First-principles data

Q: What does optB88-vdW give for the zirconia (100) surface [Pca21] (slab thickness = 5.3 Å)?
A: The ionization potential is 7.33 eV.

Q: What does vdW-DF-cx give for the AuPS4 (100) surface [I-4] (slab thickness = 6.6 Å)?
A: The ionization potential is 6.26 eV.